First-principles data

Within r2SCAN, regular Zn-O bond near the a-HfO₂/a-InGaZn₄O₇ interface (0.2 Å into the amorphous HfO2 from interface 1, total charge 0, reaction: among the atoms of Zn-O + HF, a step that breaks Zn-O, Zn-O, Hf-O, Hf-F, Hf-O, Hf-O, Hf-F, Hf-O and O-H and forms Ga-O, Hf-O, Hf-O, Hf-O, Hf-F, Hf-F and O-H) (remark: one path at one site in one model; not checked against measurements) is found to have an energy of the initial state relative to the neutral site alone and HF in the gas of -1.20 eV and an energy of the final state relative to the neutral site alone and HF in the gas of -0.82 eV.

regular Ga-O bond near the a-HfO₂/a-InGaZnO₄ interface (1.4 Å into the amorphous InGaZnO4 from interface 1, total charge 0, reaction: among the atoms of Ga-O + HF, a step that breaks Ga-O, In-O, In-O, In-O, In-F, In-O, In-O, Zn-O, Zn-O, O-Hf, O-Hf and Hf-O and forms Ga-F, Ga-O, Ga-O, Ga-O, In-O, In-O, In-O, In-O, Zn-O, O-Hf, Hf-O, Hf-O and Hf-H) was studied in r2SCAN+rVV10 (remark: one path at one site in one model; may include a change elsewhere in the stack; not checked against measurements), where its energy of the initial state relative to the neutral site alone and HF in the gas equals -1.35 eV and its energy of the final state relative to the neutral site alone and HF in the gas equals -0.21 eV.

regular Ga-O bond near the a-Al₂O₃/a-InGaZnO₄ interface (2.3 Å into the amorphous InGaZnO4 from interface 1, total charge 0, reaction: among the atoms of Ga-O + HF, a step that breaks Ga-O and O-H and forms O-H) was studied in HISS (remark: one path at one site in one model; not checked against measurements), where its energy of the initial state relative to the neutral site alone and HF in the gas equals -0.03 eV and its energy of the final state relative to the neutral site alone and HF in the gas equals -0.38 eV.

Within HISS, a regular Hf-O bond near the interface of amorphous HfO2 on amorphous InGa3Zn2O8 (3.0 Å into the amorphous HfO2 from interface 1, total charge 0, reaction: among the atoms of Hf-O + HF, a step that breaks O-Hf, O-H, O-Hf, O-Hf, Hf-O, Hf-O and Hf-F and forms Zn-O, O-Hf, O-Hf, O-Hf, O-Hf, O-Hf, O-H, Hf-F, Hf-O, Hf-F and Hf-O) (remark: one path at one site in one model; may include a change elsewhere in the stack; not checked against measurements) is found to have an energy of the initial state relative to the neutral site alone and HF in the gas of -0.73 eV and an energy of the final state relative to the neutral site alone and HF in the gas of -0.68 eV.

a defect-free Zn-O bonding site near the interface of an a-SiO₂ film on a-InGaZnO₄ (model 2) (0.1 Å into the amorphous SiO2 from interface 1, total charge 0, reaction: Zn-O + HF → Zn-F + H-O) was studied in HSE06 (remark: one path at one site in one model; an end point may not be fully relaxed; may include a change elsewhere in the stack; not checked against measurements), where its energy of the initial state relative to the neutral site alone and HF in the gas equals 0.21 eV, its energy of the transition state relative to the neutral site alone and HF in the gas equals 0.77 eV and its energy of the final state relative to the neutral site alone and HF in the gas equals -0.22 eV.

a regular Si-Si bond near the interface of SiO2 on Si(001) (0.2 Å into the amorphous SiO2 from interface 2, total charge 0, reaction: Si-Si + HF → Si-F + H-Si) was studied in RPBE (remark: one path at one site in one model; not checked against measurements), where its energy of the initial state relative to the neutral site alone and HF in the gas equals 1.63 eV, its energy of the transition state relative to the neutral site alone and HF in the gas equals 2.41 eV and its energy of the final state relative to the neutral site alone and HF in the gas equals 0.51 eV.

Within r2SCAN+rVV10, a regular As-As bond near the interface of Al2O3 on As-terminated In0.5Ga0.5As(001) (1.2 Å into the In0.5Ga0.5As from interface 1, the upper As-terminated (001) face of In0.5Ga0.5As against Al2O3, total charge 0, reaction: among the atoms of As-As + HF, a step that breaks As-As, Al-O and F-H and forms As-As, As-H, Al-F and Al-F) (remark: one path at one site in one model; an end point may not be fully relaxed; the path dips below its start; not checked against measurements) is found to have an energy of the initial state relative to the neutral site alone and HF in the gas of -0.38 eV.

V_O defect in the interface region of GeO₂ on Ge(001) (0.6 Å into the amorphous GeO2 from interface 1, total charge 0, reaction: Ge-Ge + HF → Ge-F + H-Ge) was studied in HISS (remark: one path at one site in one model; the bonds that change differ from those named; may include a change elsewhere in the stack; not checked against measurements), where its energy of the initial state relative to the neutral site alone and HF in the gas equals -0.16 eV and its energy of the transition state relative to the neutral site alone and HF in the gas equals 1.02 eV.